Computed values

compound	space group	system	lab value	functional	remark	result
LuY₃N₄ (201) surface	Cmmm	-	-	r2SCAN	-	ionization energy 3.29 eV
FeAl	P4/mmm	-	FeAl (B2, Pm-3m): Young's modulus = 261 GPa	r2SCAN	-	shear modulus 58 GPa; Young's modulus 148 GPa
ErBiCl6	Amm2	-	-	r2SCAN+rVV10	4f moments left out	net magnetic moment 0.00 μB/atom
La₃Cu₃Sb₄	I4̄3d	-	-	AMSET without the carriers' screening of phonons (r2SCAN's bands fitted to HSE06's, with spin-orbit coupling)	-	mobility of electrons at 600 K by AMSET 266 cm²/(V s); peak power factor with electrons at 600 K by AMSET 38.5 μW/(cm K²); Seebeck coefficient with 10¹⁹ electrons per cm³ at 600 K by AMSET -273 μV/K; peak figure of merit with electrons at 600 K for an assumed lattice 1.16; mobility of electrons at 600 K by AMSET along the second-best axis 266 cm²/(V s); rate at which polar phonons scatter electrons in the pure crystal at 600 K 23.2 per ps
yavapaiite-type BaHf(PO₄)₂	-	-	-	HSE06, of the electrons alone, at long wavelengths	-	birefringence 0.020; refractive index 1.646
LiInTeS	I2₁2₁2₁	-	-	r2SCAN+rVV10	-	bulk modulus 35 GPa
Sc4IrIn3	Im-3m	-	-	r2SCAN	-	density 7.26 g/cm³; energy above competing phases 90 meV/atom; states at Fermi level 0.19 per eV per atom
calcium ferrite-type CaAl₂O₄	-	-	-	Boltzmann equation in the hybrid HSE06	-	share of the lattice thermal conductivity that is tunnelling between modes at 300 K by the Boltzmann equation in HSE06 5.86 %; ratio of the best direction's lattice thermal conductivity to the worst's at 300 K by the Boltzmann equation in HSE06 2.32; lattice thermal conductivity in its worst direction at 300 K by the Boltzmann equation in HSE06 9.26 W/(m K); mean width of the phonons, as a share of their frequency, in HSE06 at 300 K 1.1 %; mean lattice thermal conductivity in HSE06 at 300 K 13.6 W/(m K)
InGa7As8	F-43m	(331) surface	-	r2SCAN	may be polar	surface energy 0.87 J/m2
MgZnO₂	P3m1	-	-	r2SCAN	-	lattice thermal conductivity along a at 300 K by the Boltzmann equation in r2SCAN 51.33 W/(m K); lattice thermal conductivity along b at 300 K by the Boltzmann equation in r2SCAN 51.33 W/(m K); lattice thermal conductivity along c at 300 K by the Boltzmann equation in r2SCAN 36.09 W/(m K); free path beyond which half of the heat is carried at 300 K by the Boltzmann equation in r2SCAN 85.0 nm; mean lattice thermal conductivity with one isotope of each element at 300 K by the Boltzmann equation in r2SCAN 50.39 W/(m K); share of the heat-carrying phonons' scattering that is by four-phonon collisions at 300 K by the Boltzmann equation in r2SCAN 6.9 %
A15 V3Sb	Pm-3n	(221) surface	-	r2SCAN	-	work function 4.06 eV
Tb2CTe	R-3m	temperature: 300	-	r2SCAN	without scattering by electrons; metallic, and in good metals electrons carry most of the heat; the lattice part leaves out scattering by electrons, so may be too high	lattice thermal conductivity in its best direction at 300 K by the Boltzmann equation in r2SCAN 5.82 W/(m K); mean lattice thermal conductivity with one isotope of each element at 300 K by the Boltzmann equation in r2SCAN 5.74 W/(m K); lattice thermal conductivity along a at 300 K by the Boltzmann equation in r2SCAN 5.53 W/(m K); lattice thermal conductivity along b at 300 K by the Boltzmann equation in r2SCAN 5.53 W/(m K); lattice thermal conductivity along c at 300 K by the Boltzmann equation in r2SCAN 5.82 W/(m K)